Computed values

According to r2SCAN+rVV10//rev-vdW-DF2, the reaction Ir(C2H4)2(Cp)* → Ir(C2H4)2* + (Cp)* on Ir(211) precovered with 5.5 H per nm² (1.82 nm² cell) (remark: the same calculation in rev-vdW-DF2 missed its lab check on clean surfaces' barriers; the barrier may be far too high, as the path may not begin at the reactant's lowest pose) has an E<sub>TS</sub> − E(gas-phase reactant) of -2.38 eV.

According to G0W0@ωB97X-D3(BJ)//ωB97X-D3(BJ), gaseous SnMe3Et (name: ethyltrimethyltin) has a vertical ionization energy from occupied level 1 (counted from the HOMO, degenerate levels as one) of 9.5 eV.